Calculated properties

HfPd₁₂In₃ (space group P4/mmm)
functional: r²SCAN
a-axis lattice constant: 3.986 Å
lattice parameter c: 16.06 Å

Mg3ZrCu4 (space group R-3m), Sc substituting for Zr, 1 in 4
functional: HSE06
remark: doubtful: it includes the strain energy of another functional's geometry
energy of substitution: -0.3 eV

Pt₅Cu (space group P4/mmm), (110) slab, 7.8-Å-thick slab
functional: vdW-DF3-opt2
remark: doubtful
density of states within about 0.2 eV of the Fermi energy: 1.453 states/eV per atom

Cd₃Hg₂Se₂Te₃ (space group Cm), Zn at the Cd position (next to 4 Te), substituted fraction x = 1/9
functional: BEEF-vdW
calculated HOMO-LUMO energy gap ΔEHL: 0.048 eV

Sr₂Au (space group Pnnm), neutral interstitial Sr, Au-rich environment, 24 atoms per supercell
functional: r2SCAN+SOC
remark: doubtful: it includes the strain energy of another functional's geometry
formation enthalpy: 1.7 eV

AgAl3AsPTe2 (space group I212121)
functional: LDA
remark: doubtful: it includes the strain energy of another functional's geometry
E_form: -0.4 eV per atom

D019 Ti₃In (space group P6₃/mmc), Pb at the In position, substituted fraction x = 1/6
functional: r²SCAN
a-axis lattice constant: 5.911 Å
lattice parameter c: 4.772 Å
average distance from the impurity site to the 12 nearest atoms: 2.967 Å
relative change in volume per atom: 0.412 %

Pd₂Cu₃ (space group C2/m), neutral Cu vacancy (site 2 of 2), Cu-rich environment, 30 atoms per supercell
functional: HSE06
remark: doubtful: it includes the strain energy of another functional's geometry
formation enthalpy: 1.2 eV